Simulation summary

HSE06 hybrid DFT run on monoclinic Rb₄OCN₂ [C2/m, No. 12] finished: theoretical band gap = 2.92 eV
HSE06 hybrid DFT run on SrCaGaSbO6 [R3] finished: theoretical band gap = 3.71 eV